amorphous phase of In-Ga-Zn-O with 2:1:1 cation stoichiometry, O atom (bonded to 2 In, 1 Ga and 1 Zn at 1.88 to 2.17 Å), pristine, quenched model 1; LAK on r²SCAN geometries (remark: such values missed their lab check; a learned potential made the glass); oxygen-17 quadrupolar coupling C_Q -3.38 MHz
a-Al2O3-coated a-In3GaZn2O8, Al atom (bonded to 4 O at 1.74 to 1.82 Å; 4.8 Å from the defect's centre; 0.3 Å into the amorphous In3GaZn2O8 from the interface) at an O vacancy with added NH (charge +3; spin moment 1 μB; 1.0 Å into the amorphous In3GaZn2O8 from the interface) in a stack; HSE06 ΔSCF (remark: atoms' shifts narrowly missed their lab check; one small model of the interface; the mean of any spin-split line; includes a wider rearrangement of the stack; atoms move off their sites; the frozen core made Al's shifts 12% off in test molecules); ΔBE (Al 2p, same atom, with defect minus without) 0.58 eV
ZrHfO4 (Pc, #7), aluminum-vacancy pair (Al_Zr–v_O), polar orthorhombic phase, Hf and Zr in alternate (001) planes, charge +2, spin 1/2, on the O site with 2 Hf and 2 Zr at a mean 2.19 Å, about C1 symmetry, nucleus: Hf with 6 O at 2.00 to 2.21 Å, 3.26 Å from the atom with the most spin; DD-PBE0 on HSE06 geometries; spin-up minus spin-down electron count in the atom's Voronoi cell -0.004 electrons
gas-phase electron-impact dissociative ionization SbFCl + e⁻ → Cl⁺ + SbF + 2e⁻; PBE0-D3(BJ)//ωB97X-D3(BJ) (remark: not checked against measurements); thermochemical onset at 0 K 16.33 eV
amorphous SiO2 network, one CH4 molecule, transition-state structure in the ring of 8 Si and 8 O forming one cell's limiting constriction, whose centre lies 2.02 Å from the nearest atom of the undistorted network, shortest contact 2.14 Å from guest H to host O; r²SCAN+rVV10 (remark: a learned potential made the glass); molecular Bader charge 0.01 e; r_max (longest bond in the molecule) 1.086 Å; largest single-atom displacement of the glass network 0.75 Å; glass strain energy 0.82 eV
decomposition of RuCl4(g) into Ru(s) and 2 Cl2(g); optB88-vdW//rev-vdW-DF2 (remark: this method missed its lab check, putting depositions too far uphill); ΔE_elec of reaction 1.71 eV; thermodynamic driving force as ΔG of reaction at 200 °C, each gas at 1 bar 1.19 eV; thermodynamic driving force as ΔG of reaction at 300 °C, each gas at 1 bar 1.09 eV; thermodynamic driving force as ΔG of reaction at 400 °C, each gas at 1 bar 1.00 eV
anatase TiO2, erbium incorporated on the titanium sublattice (Er_Ti); DFT-HSE06 (remark: this charge state isn't settled); nearest-neighbour distance d_NN of Er (neighbour: O), charge +3 2.03 Å; distance of the Er atom from the lattice site, charge +3 0.58 Å; nearest-neighbour distance d_NN of Er (neighbour: O), charge +1 2.11 Å; distance of the Er atom from the lattice site, charge +1 0.13 Å; nearest-neighbour distance d_NN of Er (neighbour: O), charge -1 2.12 Å; distance of the Er atom from the lattice site, charge -1 0.00 Å
amorphous phase of In-Ga-Zn-O with 1:3:2 cation stoichiometry, Ga atom (bonded to 4 O; 3.00 Å from the defect) at interstitial H (charge -1; as H on metal; nearest metals Ga at 1.5 Å, Zn at 2.6 Å, Ga at 3.0 Å, Ga at 3.0 Å and Ga at 3.1 Å); DFT-r2SCAN (remark: not checked against measurements; a learned potential made the glass; usually not the lowest form at this charge; without the cell's charged background, about 0.2 eV higher per unit of positive charge; with the core hole its sign may differ); initial-state contribution to the Ga 1s binding energy shift from the average over Ga atoms in the defect-free film -0.23 eV; initial-state Ga 1s core-level binding energy shift relative to the same atom in the defect-free structure 0.02 eV
bixbyite In2O3 (Ia-3), Mo on In's site, C2-symmetric In site, charge +3, no free-carrier scattering; HSE06 (partly with r²SCAN force constants) + T-matrix and Boltzmann transport (remark: the same calculation in r2SCAN missed its lab check on dopants that give free carriers; the defect's scattering is probably a little low); defect concentration n_d that lowers κ_L by 10% at room temperature 3.8e+19 cm^-3; defect concentration n_d that lowers κ_L by 50% at room temperature 7.5e+20 cm^-3
silicon–arsenic neutral-atom pair in isolation, different orbitals for different spins, lowest state found; scalar-relativistic r²SCAN; expectation value of the S² operator with the atoms 0.5 Å apart 0.76; expectation value of the S² operator with the atoms 0.6 Å apart 0.75; expectation value of the S² operator with the atoms 0.7 Å apart 0.75; expectation value of the S² operator with the atoms 0.8 Å apart 0.76; expectation value of the S² operator with the atoms 0.9 Å apart 0.76; expectation value of the S² operator with the atoms 1 Å apart 0.76
bilayer of α-In2Se3-type Ga2S3 (fourfold side down) on α-In2Se3-type Ga2S3 (fourfold side up) sliding from AcBbA BaAcB to AcBbA CbBaC stacking, stacking listed bottom to top, anions in uppercase; r²SCAN+rVV10 (remark: not checked against measurements); in-plane lattice constant held at the single-layer value 3.593 Å; magnitude of the electrostatic potential step across a lone α-In2Se3-type Ga2S3 layer on this lattice 1.596 V; interlayer binding energy (in AcBbA BaAcB stacking) 16.00 meV/Å²
amorphous Al2SiO5 network, reaction Al-O + HF → Al-F + H-O of one molecule with one Al-O bond, site-averaged over 2 representative bonds; r²SCAN on r²SCAN+rVV10 geometries (remark: barely checked against measurements; a learned potential made the glass; probably about 0.2 eV too low, to judge by coupled cluster on molecules; the search is unsure in glasses with a metal; many such bonds gave no path; the molecule may have easier ways to react; a higher saddle may lie on the way; at some sites a higher saddle may lie on the way); transition-state energy relative to the gas-phase molecule and pristine glass 1.09 eV
β-Ga2O3 (C2/m, #12), germanium-hydrogen pair (Ge_Ga–H_i), global-minimum configuration found for each charge state; DFT-r2SCAN (remark: the pair may not be bound; not checked against measurements); minimum principal component of the elastic dipole tensor, charge state +2, Fermi level at the valence band maximum (positive for expansion) -1.4 eV; intermediate principal component of the defect elastic dipole in charge state +2, Fermi energy at the valence-band maximum, positive for a defect that expands the host 2.7 eV; largest elastic dipole eigenvalue at charge +2, Fermi energy at the valence-band maximum (positive if the lattice expands) 4.5 eV
NbSi2 (P6222), Cu on Nb's site; LAK + defect scattering theory (remark: not checked against measurements); Δρ_0,avg/c in the dilute limit 84.9 μΩ cm per at.%
second transition state in the aqueous cleavage of the Si-O bond of SiF2-O in the ring SiF2O(SiH2O)2 (a cluster model of strained SiO2) by HF with H3O⁺, 3 further explicit waters, etchant at 1 mol/L, its parts already together, associative path; at this point: H transfer; B3LYP-D4/C-PCM; length of the Si–O bond to the leaving group 1.867 Å; magnitude of the imaginary vibrational frequency 374 cm⁻¹
a-ZrO2-coated a-Al2O3, O atom (bonded to 1 Al at 1.81 Å and 2 Zr at 2.12 to 2.14 Å; 0.1 Å into the amorphous Al2O3 from the interface) in a stack; HSE06 ΔSCF (remark: atoms' shifts narrowly missed their lab check; one small model of the interface; includes this model's interface dipole); O 1s CLS vs. mean BE inside a-ZrO2 0.18 eV